Computed values

1. BeTe2Zn (Pmc21, #26), neutral Zn-on-Te antisite (site 1 of 2), 32-atom supercell, elemental reference states: DFT-PBEsol formation energy 4.07 eV
2. As2Cu9S12Sb (I-42m, #121), Ge replacing As, substitution level 1/4: hybrid DFT (HSE06) substitution energy -0.64 eV
3. AuBa6Pt2 (P-31m, #162), Y replacing Ba, substitution level 1/18: hybrid DFT (HSE06) density of states within about 0.4 eV of the Fermi level 0.610 states/eV per atom
4. UIrSn (P-62m), (10-10) surface, 6.3 Å film: PET-OMat-S (machine-learned potential) surface energy 1.29 J/m²
5. Hf2N4ScZr (P2/m, #10), neutral Zr monovacancy, 32-atom supercell, elemental reference states: DFT-PBEsol formation energy 3.36 eV
6. Ag3AuBa3 (C2/m, #12): SevenNet-0 (machine-learned potential) lowest optical phonon at the zone centre (negative if imaginary) 25.07 cm⁻¹
7. Pb2SnS2Te (P-3m1), (11-20) surface, 8.5 Å film: PET-MAD-S 1.6 (machine-learned potential) surface energy 0.17 J/m²
8. As2Au3KNa2 (R-3m, #166), neutral As monovacancy, 32-atom host supercell: DFT (LDA) calculated widest gap near the Fermi level 0.363 eV, calculated gap between filled and empty levels 0.000 eV
9. As2AuPd4Sn (Immm, #71): hybrid DFT (HSE06) (remark: doubtful: the cell and its end members may not have kept one structure) energy of mixing from Au5SnAs2 and Pd5SnAs2 in the Immm structure -3.263 meV/atom
10. HgSe2Te, As replacing Se in a sheet, substitution level 1/24: hybrid DFT (HSE06) electron affinity 5.39 eV
11. CsHSe (P21/m, #11): DFT (r2SCAN) calculated smallest direct gap 3.196 eV
12. C2N2TaZr3 (R-3m, #166), neutral N-on-C antisite, 32-atom host supercell: DFT (r2SCAN) mean outward shift of the defect site's first shell of neighbours 0.028 Å, largest shift of a host atom 0.042 Å
13. GaI2 (C2, #5), Br replacing I (site 2 of 2), substitution level 1/16: hybrid DFT (HSE06) mean distance from the doped site to its nearest neighbour 2.353 Å, change in volume per atom -1.293 %
14. C8Si7Ta (R3m, #160), N replacing C (site 7 of 8), doped with 12.5% nitrogen: hybrid DFT (HSE06) density of states within about 0.4 eV of the Fermi level 0.085 states/eV per atom
15. Al3As6B2Ga (P3m1, #156), Ge replacing As (site 3 of 6), substitution level 1/24: DSH (remark: doubtful) net spin moment of the cell 0.000 μB, largest spin moment on one atom 0.000 μB
16. AuPt2Y3Zn3 (10-10) surface (P-62m, #189), 6.3 Å thick film: DFT (r2SCAN) work function 3.26 eV
17. Rb3KZn2Ge2 (Pm), Cs substituting for Rb (site 3 of 3), 1 in 12: r2SCAN+rVV10 substitution energy -0.05 eV
18. Ge3N8Sn3 (Imm2, #44): SevenNet-l3i5+D3(BJ) (machine-learned potential) elastic Debye temperature 539.0 K
19. AlCa5Mg4 (P4/mmm, #123), neutral Al monovacancy, 40-atom host supercell: DFT (r2SCAN) density of states within about 0.4 eV of the Fermi level 0.741 states/eV per atom
20. In2S4Te (C2/m, #12): rev-vdW-DF2 (remark: doubtful: the cell and its end members may not have kept one structure) energy of mixing from In2Te5 and In2S5 in the C2/m structure -124.8 meV/atom
21. Pd3CuZn (Cmcm), (110) surface, 7.9 Å film: DFT (r2SCAN) surface energy 1.72 J/m²
22. Ga2In3Te5 (001) surface (I4/mmm, #139), 15.0 Å thick film: DFT-PBEsol work function 4.51 eV
23. MgPd2Y3 (P4/mmm, #123): hybrid DFT (HSE06) bulk modulus 61 GPa
24. Ag2Rb2Se2Te2Zr (C2, #5), K replacing Rb, substitution level 1/8: DD-r2SCANH calculated widest gap near the Fermi level 3.095 eV, calculated gap between filled and empty levels 3.095 eV